First-principles data

At the HSE06 (partly with r²SCAN force constants) + T-matrix and Boltzmann transport level, a Sn dopant on a Si site in 3C-SiC in F-43m, cubic (neutral) (remark: the same calculation in r2SCAN missed its lab check; may not be converged in the phonon mesh; rough, as it's largely extrapolated to long waves; from a small supercell, whose images affect the defect strongly) shows a phonon thermal conductivity at 300 K and a defect density of 1 × 10²¹ cm⁻³ of 72.5 W/m·K.